{"compound": "tetragonal V2Al5(100)", "space_group": "P4/mbm", "system": "film thickness 13.4 Å", "method": "PBEsol", "average DOS within approximately ±0.2 eV of the Fermi level [states/eV per atom]": 0.866}
{"compound": "monoclinic ZrTiSi2", "space_group": "P2_1/m", "method": "PW91+SOC", "average DOS within approximately ±0.2 eV of the Fermi level [states/eV per atom]": 0.306}
{"compound": "hcp Sr", "method": "r²SCAN", "average DOS within approximately ±0.2 eV of the Fermi level [states/eV per atom]": 1.343, "average Fermi velocity [10⁵ m/s]": 3.190}
{"compound": "Li5In4", "system": "film with its surfaces parallel to the (0001) planes, slab thickness ca. 9 Å, Miller indices {111} in the underlying cubic lattice, Na substitution at the outermost Li positions", "method": "WC+SOC", "remark": "doubtful", "average DOS within approximately ±0.2 eV of the Fermi level [states/eV per atom]": 0.354}
{"compound": "D0a TaNi3", "method": "PBE", "average DOS within approximately ±0.2 eV of the Fermi level [states/eV per atom]": 0.627}
{"compound": "orthorhombic TiIrO4", "space_group": "Cmmm", "method": "rev-vdW-DF2", "average DOS within approximately ±0.2 eV of the Fermi level [states/eV per atom]": 0.358}
{"compound": "cubic NiMg", "space_group": "Pm-3m", "method": "PBEsol", "average DOS within approximately ±0.2 eV of the Fermi level [states/eV per atom]": 0.584, "average Fermi velocity [10⁵ m/s]": 4.126}
{"compound": "monoclinic SnMoS2Se2", "space_group": "Cm", "system": "isolated sheet, 2-layer", "method": "PBE+D3(BJ)", "remark": "doubtful: the k-mesh, or the interpolation on it, may be too coarse", "average DOS within approximately ±0.2 eV of the Fermi level [states/eV per atom]": 0.298}
{"compound": "NiAs-type PtSn(11-20)", "space_group": "P6_3/mmc", "system": "film thickness 8.2 Å", "method": "revPBE", "average DOS within approximately ±0.2 eV of the Fermi level [states/eV per atom]": 0.593}
{"compound": "tetragonal GaSb(100)", "space_group": "I-4m2", "system": "film thickness 16.4 Å", "method": "PBEsol", "average DOS within approximately ±0.2 eV of the Fermi level [states/eV per atom]": 0.391}
{"compound": "orthorhombic TiNbSi4(010)", "space_group": "Amm2", "system": "film thickness 3.5 Å", "method": "PBEsol", "average DOS within approximately ±0.2 eV of the Fermi level [states/eV per atom]": 0.973}
{"compound": "WC-type VN", "space_group": "P-6m2", "system": "(11-20) surface, 5.5 Å film", "method": "PBEsol", "average DOS within approximately ±0.2 eV of the Fermi level [states/eV per atom]": 0.805}